With r²SCAN, we obtain for TbCu3Te3 (R-3, no. 148) a ΔE<sub>f</sub> of -0.61 eV per atom.
Calculations on Fe3Co (P4/mmm) with r²SCAN yield a ΔE<sub>f</sub> of -0.12 eV per atom.
Calculations on Zr<sub>6</sub>CO<sub>2</sub> (P-31m, trigonal) with r²SCAN yield a ΔE<sub>f</sub> of -1.52 eV per atom.
With r2SCAN+rVV10, we obtain for Pb<sub>3</sub>TiO<sub>5</sub> (P2<sub>1</sub>, monoclinic) a ΔE<sub>f</sub> of -1.96 eV per atom.
Calculations on Mg<sub>3</sub>BiSb (P3m1, trigonal) with HSE06 yield a ΔE<sub>f</sub> of -0.40 eV per atom.
Calculations on cubic Yb<sub>2</sub>O<sub>3</sub> with r²SCAN yield a ΔE<sub>f</sub> of -3.47 eV per atom. Experiment gives it a formation enthalpy of -1810 kJ/mol (C-type cubic (bixbyite), 298 K).
With r2SCAN+rVV10, we obtain for olivine-type Mg<sub>2</sub>SnSe<sub>4</sub> a ΔE<sub>f</sub> of -1.02 eV per atom.
Calculations on MgZr<sub>3</sub>N<sub>4</sub> (I4/mmm, tetragonal) with PBEsol yield a ΔE<sub>f</sub> of -1.74 eV per atom.
Calculations on Zn<sub>3</sub>TeSe<sub>2</sub> (Imm2, orthorhombic) with r2SCAN+rVV10 yield a ΔE<sub>f</sub> of -0.71 eV per atom.
Calculations on κ-Hf<sub>9</sub>Mo<sub>4</sub>Co with r2SCAN+rVV10 yield a ΔE<sub>f</sub> of -0.15 eV per atom.
Calculations on Rh<sub>3</sub>InSnSe<sub>2</sub> (R-3m, rhombohedral) with r2SCAN+rVV10 yield a ΔE<sub>f</sub> of -0.53 eV per atom.
Calculations on AlS (P6<sub>3</sub>/mmc, hexagonal) with optB86b-vdW yield a ΔE<sub>f</sub> of -0.95 eV per atom.
With r²SCAN, we obtain for pyrite-type CuTe<sub>2</sub> a ΔE<sub>f</sub> of -0.01 eV per atom.
With r²SCAN, we obtain for ZrSn<sub>2</sub> (Fddd, orthorhombic) a ΔE<sub>f</sub> of -0.43 eV per atom.
Calculations on beta-NaFeO2-type ZnGeN<sub>2</sub> with r²SCAN yield a ΔE<sub>f</sub> of -0.34 eV per atom.
With HSE06+D3, we obtain for K<sub>2</sub>ZnTe<sub>2</sub> (Ibam, orthorhombic) a ΔE<sub>f</sub> of -1.00 eV per atom.
Calculations on Sc<sub>4</sub>GeS<sub>2</sub> (Cmcm, orthorhombic) with r2SCAN+rVV10 yield a ΔE<sub>f</sub> of -1.56 eV per atom.
With r2SCAN+rVV10, we obtain for Ca<sub>6</sub>Tl<sub>5</sub> (Immm, orthorhombic) a ΔE<sub>f</sub> of -0.48 eV per atom.
Calculations on Li<sub>2</sub>SiS<sub>3</sub> (Cmc2<sub>1</sub>, orthorhombic) with r2SCAN+rVV10 yield a ΔE<sub>f</sub> of -1.21 eV per atom.
With r2SCAN0, we obtain for Ba15Hf16SnO48 (I4mm) a ΔE<sub>f</sub> of -3.64 eV per atom.
With r²SCAN, we obtain for Ti<sub>3</sub>Sn<sub>2</sub>O<sub>10</sub> (Cmm2, orthorhombic) a ΔE<sub>f</sub> of -2.71 eV per atom.
With r²SCAN, we obtain for Ba<sub>18</sub>Sr<sub>35</sub>CaO<sub>54</sub> (P1, triclinic) a ΔE<sub>f</sub> of -2.88 eV per atom.
Calculations on Cu<sub>2</sub>HgSiS<sub>4</sub> (Pmn2<sub>1</sub>, orthorhombic) with r²SCAN yield a ΔE<sub>f</sub> of -0.50 eV per atom.
With r²SCAN, we obtain for Ca<sub>2</sub>Rh<sub>2</sub>As (C2/c, monoclinic) a ΔE<sub>f</sub> of -0.81 eV per atom.